DFT results

Formula  Symmetry  Case  Theory  Remark  Result  experiment
NbO$_{5}$V  Pmn2$_{1}$, #31  +0.8% biaxial strain in the (001) plane  HSE  -  calculated min. direct gap 3.611 eV  -
AgPd$_{2}$Sn  P4/mmm, #123  -  r2SCAN+rVV10  -  ΔE$_{f}$ -0.3 eV atom⁻¹  -
F$_{2}$SeTeY$_{2}$  C2/m, #12  -0.5% biaxial strain in the (010) plane  MACE-MPA-0 (machine-learned potential)  -  cell volume per atom 23 Å3/atom  -
La2Cl3I3  P-6  -  r²SCAN  doubtful  CBM effective mass 3.15 mₑ  -
ordered Ge$_{1.5}$Sn$_{1.5}$C  Pmm2, #25  -  HISS  -  DOS within ~0.2 eV of E$_{F}$ 0.154 states/eV per atom  -
half-Heusler BiCuMg  -  -  M06-SX  -  calculated electronic band gap 0.0 eV  -
AuO$_{2}$Y  R-3m, #166  -  LAK  -  cell volume per atom 17 Å3/atom  -
zinc-blende GaN  F-43m  +3% biaxial strain in the (110) plane  RS-DDH  -  calculated min. direct gap 2.455 eV  unstrained GaN (zincblende, F-43m): band gap = 3.23 eV (direct, modulated photoreflectance)